DFT (r2SCAN) run on K₂AgNiBr₆ (space group R-3, no. 148) finished: volume = 28 Å³ per atom
hybrid DFT (HSE06) run on Ba₂SrFe₃O₉ (space group P-3m1, no. 164) finished: volume = 12 Å³ per atom
HSE06+D3(BJ) run on HfZrS₆ (space group Pm, no. 6) finished: volume = 19 Å³ per atom
DFT-PBEsol run on MgAu₂Al (space group I4/mmm, no. 139) (remark: doubtful: it relaxed to a cell whose proportions differ from the given one's by over 8%) finished: volume = 17 Å³ per atom